When Al-Re divacancy in ReAl6 (Cmcm, #63) is calculated with RPBE (remark: not checked against measurements; may depend on the cell's size), the pairing energy (Al vacancy and Re vacancy, energy cost of separating the pair) is 0.43 eV.
When Cr on Mo's site beside O on S's site in free-standing monolayer 2H-MoS2 is calculated with r2SCAN+rVV10 (remark: not checked against measurements), the pairing energy (neutral defects, energy cost of separating the pair) is -0.05 eV.
We ran r2SCAN+rVV10 on substitutional Cr on the Mo site next to Se vacancy in freestanding 2H-MoSe2 monolayer (remark: not checked against measurements) and found that its pairing energy (neutral defects, energy cost of separating the pair) is 0.31 eV.
When Ni-Si divacancy in Ni2Si (Pnma) is calculated with r2SCAN (remark: not checked against measurements), the pairing energy (Si vacancy and Ni vacancy, energy cost of separating the pair) is 0.07 eV.
We ran HSE06 on the V_Mo–H_ad complex (V = vanadium) in free-standing ML 2H-MoTe2 (remark: the same atoms are lower as another defect; not checked against measurements) and found that its pairing energy (neutral defects, energy cost of separating the pair) is 1.04 eV.
We ran r2SCAN+rVV10 on substitutional Mo on the W site next to S vacancy in freestanding 2H-WS2 monolayer (remark: not checked against measurements) and found that its pairing energy (neutral defects, energy cost of separating the pair) is 0.00 eV.
We ran r2SCAN+rVV10 on Cr on W's site beside a vacancy of Se in free-standing monolayer 2H-WSe2 (remark: not checked against measurements) and found that its pairing energy (neutral defects, energy cost of separating the pair) is 0.12 eV.
We ran RPBE on Si on Ca's site paired with one Ca vacancy in CaSi2 (R-3m, #166) (remark: not checked against measurements) and found that its pairing energy (Ca vacancy and Si on Ca's site, energy cost of separating the pair) is 0.14 eV.
When Cu-Al divacancy in Al2Cu (I4/mcm, #140) is calculated with PBEsol (remark: not checked against measurements), the pairing energy (Al vacancy and Cu vacancy, energy cost of separating the pair) is 0.06 eV.
We ran r2SCAN on Au-Al divacancy in AlAu (P21/m, #11) (lattice parameter β = 92 deg) (remark: not checked against measurements) and found that its pairing energy (Al vacancy and Au vacancy, energy cost of separating the pair) is 0.19 eV.
We ran r2SCAN on Pd-Al divacancy in AlPd (P213, #198) (remark: not checked against measurements) and found that its pairing energy (Al vacancy and Pd vacancy, energy cost of separating the pair) is 0.22 eV.
When Si on Zr's site paired with one Zr vacancy in Zr2Si (I4/mcm) is calculated with PBEsol (remark: not checked against measurements; its lowest form is Si vacancy plus 2 × Si on Zr's site), the pairing energy (Si vacancy and 2 × Si on Zr's site, energy cost of separating the pair) is 1.65 eV.
We ran HSE06 on a vacancy of B beside an adatom of H in free-standing monolayer h-BN (remark: not checked against measurements) and found that its pairing energy (neutral defects, energy cost of separating the pair) is 5.15 eV.
When Al on Os's site paired with one Os vacancy in OsAl (Pm-3m) is calculated with RPBE (remark: not checked against measurements; uses lower magnetic states in which it wasn't relaxed), the pairing energy (Os vacancy and Al on Os's site, energy cost of separating the pair) is 0.16 eV.
When a vacancy of S beside a vacancy of S in the same plane in free-standing monolayer MoSSe (Janus 2H) is calculated with rev-vdW-DF2 (remark: the same atoms are lower as another defect; not checked against measurements), the pairing energy (neutral defects, energy cost of separating the pair) is 0.04 eV.
When Al on Y's site paired with one Y vacancy in Al3Y (P63/mmc) is calculated with PBEsol (remark: not checked against measurements), the pairing energy (Y vacancy and Al on Y's site, energy cost of separating the pair) is 0.13 eV.
When Hf-Al divacancy in AlHf (Cmcm, #63) is calculated with r2SCAN (remark: not checked against measurements), the pairing energy (Al vacancy and Hf vacancy, energy cost of separating the pair) is 0.66 eV.
When Al-Y divacancy in YAl2 (Fd-3m, #227) is calculated with r2SCAN (remark: not checked against measurements), the pairing energy (Al vacancy and Y vacancy, energy cost of separating the pair) is 0.29 eV.
We ran r2SCAN on Ir-Al divacancy in AlIr (Pm-3m, #221) (remark: not checked against measurements; pairs of vacancies form at almost no cost in this crystal) and found that its pairing energy (Al vacancy and Ir vacancy, energy cost of separating the pair) is -0.47 eV.
We ran RPBE on Si on Co's site paired with one Co vacancy in CoSi (P213) (remark: not checked against measurements) and found that its pairing energy (Co vacancy and Si on Co's site, energy cost of separating the pair) is 0.07 eV.
We ran PBEsol on Al on V's site paired with one V vacancy in VAl3 (I4/mmm, #139) (D0₂₂ phase) (remark: not checked against measurements; uses lower magnetic states in which it wasn't relaxed) and found that its pairing energy (V vacancy and Al on V's site, energy cost of separating the pair) is 0.08 eV.
When Al-Sc divacancy in ScAl2 (Fd-3m, #227) is calculated with PBEsol (remark: not checked against measurements), the pairing energy (Al vacancy and Sc vacancy, energy cost of separating the pair) is 0.20 eV.
We ran r2SCAN on Ta on Si's site paired with one Si vacancy in Ta2Si (I4/mcm) (remark: not checked against measurements) and found that its pairing energy (Si vacancy and Ta on Si's site, energy cost of separating the pair) is 1.02 eV.
When Mo on Al's site paired with one Al vacancy in MoAl5 (R-3c, #167) is calculated with PBEsol (remark: not checked against measurements), the pairing energy (Al vacancy and Mo on Al's site, energy cost of separating the pair) is 0.03 eV.
We ran r2SCAN on Al on Zr's site paired with one Zr vacancy in ZrAl3 (I4/mmm, #139) (D0_23 structure) (remark: not checked against measurements) and found that its pairing energy (Zr vacancy and Al on Zr's site, energy cost of separating the pair) is 0.08 eV.
We ran r2SCAN+rVV10 on a double Se vacancy on adjacent sites of one atomic plane in an isolated puckered SnSe monolayer (remark: not checked against measurements) and found that its pairing energy (neutral defects, energy cost of separating the pair) is 0.29 eV.
When a cross-layer V_S–V_S divacancy in free-standing monolayer 1T-PtS2 is calculated with r2SCAN+rVV10 (remark: not checked against measurements), the pairing energy (neutral defects, energy cost of separating the pair) is -0.42 eV.
We ran r2SCAN on Re-Al divacancy in AlRe2 (I4/mmm, #139) (remark: not checked against measurements; uses lower magnetic states in which it wasn't relaxed) and found that its pairing energy (Al vacancy and Re vacancy, energy cost of separating the pair) is 0.08 eV.
When Si on Lu's site paired with one Lu vacancy in LuSi (Cmcm, #63) is calculated with r2SCAN (remark: not checked against measurements; its lowest form is 2 × Lu vacancy plus Si interstitial), the pairing energy (2 × Lu vacancy and Si interstitial, energy cost of separating the pair) is 2.96 eV.
When Si on Co's site paired with one Co vacancy in CoSi2 (Fm-3m, #225) is calculated with RPBE (remark: not checked against measurements), the pairing energy (Co vacancy and Si on Co's site, energy cost of separating the pair) is -0.13 eV.
We ran r2SCAN on Al on Pt's site paired with one Pt vacancy in Al2Pt (Fm-3m, #225) (remark: not checked against measurements) and found that its pairing energy (Pt vacancy and Al on Pt's site, energy cost of separating the pair) is -0.07 eV.
We ran PBEsol on Si on V's site paired with one V vacancy in VSi2 (P6222, #180) (remark: not checked against measurements) and found that its pairing energy (V vacancy and Si on V's site, energy cost of separating the pair) is 0.32 eV.